Task: estimate the PBEsol on HSE06 geometries result for O-site C (CO) in wurtzite zinc(II) oxide (charge -1, spin 1/2, about C1 symmetry, nucleus: Zn with 1 C at 1.95 Å and 3 O at 1.99 to 2.03 Å, 1.95 Å from the atom with the most spin).
Answer: ⁶⁷Zn electric quadrupole coupling e²qQ/h -16.0 MHz and Voronoi spin population of the atom 0.054 electrons

Task: estimate the DFT-HSE06 result for Si on Ga's site next to Zn on Ga's site in InGaZnO4 (P2/m) (Ga and Zn ordered in rows, charge +1, spin 1/2, about C1 symmetry, nucleus: Zn with 5 O at 1.95 to 2.17 Å, part of the defect, 2.15 Å from the atom with the most spin) (remark: the sign means little, as η is near 1).
Answer: ⁶⁷Zn electric quadrupole coupling e²qQ/h 18.9 MHz and EFG asymmetry parameter η 0.93